r2SCAN+rVV10 predicts that α-PbO2-type TiO2 with 1 S substituted for O per 16 formula units (P1, zero stress) (remark: not checked against measurements; the α-PbO2-type cell's phonons weren't tested) has a min. lattice const. of 4.596 Å, an intermediate lattice parameter of 4.904 Å, a max(a, b, c) of 5.532 Å, a formula-unit volume of 31.15 Å^3 and a largest atomic shift from an ideal position of 0.39 Å.